ωB97M-V//r2SCAN+rVV10 run on α-AlF₃(011̄2) + 1 AlF₃, ligand transfer F* + AlCl3 → Cl* + AlFCl2, which hands Cl to the added Al atom (originally bonded to 5 F), 1.92 nm² slab cell (remark: not checked against measurements) finished: energy of the most strongly bound state found relative to the separated reactants = -2.72 eV, reaction energy from the most strongly bound state found to the separated products = 2.78 eV